First-principles data

| Crystal | Symmetry | Theory | Result |
|---|---|---|---|
| B2S2O9 | C2 | DD-RSH-CAM | calculated direct band gap 12.62 eV |
| ScOs2Ge2 | I4/mmm | DFT (LDA) | ΔHf -0.2 eV per atom |